Simulation summary

isolated neutral Ga–I atom pair, lowest state identified, atoms colliding head-on, vs. initial relative kinetic energy by scalar-relativistic LDA (remark: not checked against measurements) -> minimum internuclear distance at a collision energy of 1 eV 1.848 Å, minimum internuclear distance at a collision energy of 3 eV 1.777 Å, minimum internuclear distance at a collision energy of 10 eV 1.620 Å, minimum internuclear distance at a collision energy of 30 eV 1.401 Å, minimum internuclear distance at a collision energy of 100 eV 1.125 Å, minimum internuclear distance at a collision energy of 300 eV 0.891 Å
clean (0001) facet of Ru, (1,3-cyclohexadiene)(p-cymene)ruthenium adsorbed on a full inhibitor layer of aniline (bound by aniline → C6H6N* + ½ H2; 1.9 per nm²), less one molecule per cell,, 1.57 nm² supercell by transition-state theory on r2SCAN+rVV10 (remark: not checked against measurements; crowded by its periodic images; with estimated vibrations) -> Arrhenius desorption activation energy of the intact molecule at 250 °C 2.92 eV, base-10 logarithm of the Arrhenius A factor for non-dissociative desorption in s⁻¹ at 250 °C 19.7, log10 of the rate coefficient for molecular desorption in s⁻¹ at 150 °C -15.1, log10 of the rate coefficient for molecular desorption in s⁻¹ at 250 °C -8.4, log10 of the rate coefficient for molecular desorption in s⁻¹ at 350 °C -3.9